{"compound": "bare Mo(110) surface", "system": "one impact of a neutral 15 eV Ar atom, incident along the normal, aimed at a point 0.1 Å from the middle of the widest gap between the top atoms, on a line that passes 1.56 Å from Mo at the top and 1.72 Å from Mo at the top, slab at 0 K, at the moment of the greatest force on the projectile", "method": "r²SCAN molecular dynamics", "remark": "one trajectory, not a mean", "instantaneous force on the projectile [eV/Å]": 16.8, "instantaneous distance of the projectile from the nearest molybdenum atom [Å]": 1.90, "instantaneous penetration depth of the projectile from the topmost host atom (negative above it) [Å]": -0.86, "E_kin,proj [eV]": 3.34}
{"compound": "bare W(100)", "system": "one impact of a neutral 15 eV He atom, incident along the normal, on a line that passes 1.87 Å from W at the top and 0.60 Å from W 1.5 Å below the top, slab at 0 K, at the moment of the greatest force on the projectile", "method": "r²SCAN molecular dynamics", "remark": "one trajectory, not a mean", "instantaneous force on the projectile [eV/Å]": 35.9, "instantaneous distance of the projectile from the nearest tungsten atom [Å]": 1.21, "instantaneous penetration depth of the projectile from the topmost host atom (negative above it) [Å]": 0.57, "E_kin,proj [eV]": 3.47}
{"compound": "bare m-HfO2(-111) surface", "system": "one impact of a neutral 25 eV Ar atom, incident along the normal, aimed at a point 0.1 Å from the highest atom, which is O, on a line that passes 0.10 Å from O at the top and 1.82 Å from Hf 0.9 Å below the top, slab at 0 K, at the moment of the greatest force on the projectile", "method": "r²SCAN molecular dynamics", "remark": "one trajectory, not a mean", "instantaneous force on the projectile [eV/Å]": 26.4, "instantaneous distance of the projectile from the nearest oxygen atom [Å]": 1.58, "instantaneous penetration depth of the projectile from the topmost host atom (negative above it) [Å]": -1.26, "E_kin,proj [eV]": 10.62}
{"compound": "Si(100)-2×1 fully covered by Cl-Si-Si-Cl dimers", "system": "one impact of a neutral 25 eV Ar atom, incident along the normal, aimed at a point 0.1 Å from the highest Si atom, on a line that passes 0.75 Å from Cl 1.9 Å above the top and 0.10 Å from Si at the top, slab at 0 K, at the moment of the greatest force on the projectile", "method": "r²SCAN molecular dynamics", "remark": "one trajectory, not a mean", "instantaneous force on the projectile [eV/Å]": 27.9, "instantaneous distance of the projectile from the nearest chlorine atom [Å]": 1.69, "instantaneous penetration depth of the projectile from the topmost host atom (negative above it) [Å]": -3.20, "E_kin,proj [eV]": 10.75}